DFT results

formula & symmetry & case & theory & remark & result & measured \\
\hline
LiAlMo4O8 & F-43m & - & HSE06 hybrid DFT & - & V/N 10.4 Å³/atom & - \\
Tl2Ba2GeSe5 & P21, monoclinic & - & r2SCAN meta-GGA & - & E_f -1.15 eV per atom & - \\
Ni2Cr2Se5 & C2/m, monoclinic & - & r²SCAN+rVV10 & - & magnetic moment per atom 0.00 μB per atom & - \\
(2-1-13) VSiO3 surface & R-3, rhombohedral & - & r2SCAN meta-GGA & - & surface energy 1.50 J m⁻² & - \\
LiCrSi2O6 & C2/c & - & r²SCAN+U+rVV10 & - & shear elastic modulus 79 GPa; elastic modulus (E) 198 GPa & - \\
La3Mn2PN4 & P4/mmm & - & r2SCAN meta-GGA & - & D_calc 6.47 g/cm³; atomization energy per atom 5.34 eV per atom; density of states at the Fermi energy 0.10 per eV per atom & - \\
SrGe4 & R-3m & start: HSE06 & G0W0@HSE06 with spin-orbit coupling & - & energy margin of the topological classification (G0W0) 0.52 eV; E_inv (G0W0, negative for inverted bands) -0.52 eV; lasting inversion energy from one-shot GW -0.52 eV & - \\
MgCoAl & Imma & - & DFT (PBEsol) & - & shear elastic modulus 65 GPa; elastic modulus (E) 162 GPa & - \\
K3Na(SeS)(CO3) & P31m, trigonal & - & r2SCAN meta-GGA & - & V/N 22.0 Å³/atom & - \\
Zr3V3C & Fd-3m & (211) surface & DFT (PBEsol) & - & surface energy 2.27 J m⁻² & - \\
Li8TiAl7Si8 & F-43m, cubic & double counting: fixed, bands: pbesol, kelvin: 600 & PBEsol+DMFT at 600 K with a fixed double counting & - & minimum of the magnetic-ion character at the VBM and at the CBM (DMFT, 0 if gapless or if the gap is set by a wide band) 0.00 % & - \\
CaFe6O10 & P-1, triclinic & - & r²SCAN+U & - & calculated Eg 2.35 eV & - \\
LiFeCr4S8 & F-43m & - & r2SCAN meta-GGA & - & E_f -1.05 eV per atom & - \\
(21-30) ScCrS3 surface & P6322, hexagonal & - & r2SCAN meta-GGA & - & surface energy 0.85 J m⁻² & - \\
HoNiPb5 & P2/m, monoclinic & - & r2SCAN meta-GGA & - & E_f -0.17 eV per atom & - \\
CoNi5Si3 & Amm2, orthorhombic & - & r2SCAN meta-GGA & - & shear elastic modulus 86 GPa; elastic modulus (E) 229 GPa & - \\
SrB4O7 & P41212 & - & HSE06 hybrid DFT & - & E_f -2.72 eV per atom & SrB4O7 (orthorhombic, Pmn21): formation enthalpy = -3332.6 kJ/mol (298 K) \\
Sr4Ca2PbSnO2 & Cmmm & - & r²SCAN+rVV10 & - & calculated Eg 0.00 eV & - \\
Ba2MoTcO6 & I4/mmm & - & r2SCAN meta-GGA & the magnetic order is undecided & magnetic moment per atom 0.10 μB per atom & - \\
Ba2SrFeN3 & P61, hexagonal & - & r2SCAN meta-GGA & - & E_f -0.75 eV per atom & - \\
Ni18AlO38 & P-3 & - & r2SCAN meta-GGA & - & lowest plasma frequency ωp along any direction 0.50 eV; maximum plasma frequency over all directions 0.61 eV; Drude plasma frequency for E ∥ a 0.61 eV; Drude plasma frequency for E ∥ b 0.61 eV; c-axis plasma frequency 0.50 eV; square root of the Fermi-surface average of v_F² 0.56 10⁵ m/s & - \\
beryllium hydride & Pnma, orthorhombic & - & r2SCAN meta-GGA & - & relative mass loss Δm/m0 on full H2 removal 18.28 % & - \\
molybdenum pentoxide & Pmmn, orthorhombic & - & r²SCAN+U & - & E_f -1.92 eV per atom & - \\
Ba2(C2O4)(O2) & C2/m & - & r2SCAN meta-GGA & - & E_f -1.91 eV per atom & BaCO3 (witherite, Pnma): formation enthalpy = -1216.3 kJ/mol (298 K) \\